Simulation summary

CrGe in P6/mmm, (10-10) surface, 5.7 Å film
functional: DFT (LDA)
density of states within about 0.2 eV of the Fermi level: 1.133 states/eV per atom
spin polarisation near the Fermi level: 32.00 %
largest spin moment on one atom: 2.604 μB

Co2 La3 N3 Si2 in I4/mmm, #139
functional: DFT-PBEsol
density of states within about 0.2 eV of the Fermi level: 0.420 states/eV per atom
shear modulus (Hill average): 77.11 GPa
Young's modulus (Hill average): 198.4 GPa
elastic constant C11: 228.4 GPa
elastic constant C12: 116.3 GPa
elastic constant C13: 100.7 GPa

cesium technetium fluoride Cs2TcF6 in P-3m1, #164, (11-20) face, 6.2-Å-thick slab
functional: DFT (r2SCAN)
remark: doubtful: the average over energy may be far from the value at the Fermi level itself, and can even change the other way
density of states within about 0.2 eV of the Fermi level: 1.807 states/eV per atom

AgZn4 in C2/m, (001) surface, 11.6 Å film
functional: DFT (r2SCAN)
density of states within about 0.2 eV of the Fermi level: 0.251 states/eV per atom

intermetallic CoCu2 in P-6m2, #187, (11-20) face, 3.7-Å-thick slab
functional: hybrid DFT (HSE06)
density of states within about 0.2 eV of the Fermi level: 0.210 states/eV per atom
largest spin moment on one atom: 2.235 μB

intermetallic IrNiCu2 in P4mm, #99, (110) face, 3.7-Å-thick slab
functional: HSE12s
density of states within about 0.2 eV of the Fermi level: 0.281 states/eV per atom
spin polarisation near the Fermi level: -24.93 %
largest spin moment on one atom: 1.606 μB

intermetallic Ta2W in P-3m1, #164, (11-20) face, 9.1-Å-thick slab
functional: r²SCAN+SOC
density of states within about 0.2 eV of the Fermi level: 0.964 states/eV per atom

TaH2, (111) film, about 10 Å thick, with Cl for the outermost H
functional: vdW-DF3-opt2
density of states within about 0.2 eV of the Fermi level: 0.388 states/eV per atom